{"formula": "Al4Te2SeS", "sg": "No. 156", "case": "lattice parameters set to Ga4Te2SeS values", "xc": "MACE-MPA-0+D3(BJ) (machine-learned potential)", "G_H [GPa]": 16.90, "polycrystalline Young's modulus (Hill) [GPa]": 42.90, "elastic modulus C11 [GPa]": 70.09, "elastic modulus C12 [GPa]": 25.66, "elastic modulus C13 [GPa]": 17.08, "elastic modulus C33 [GPa]": 36.36}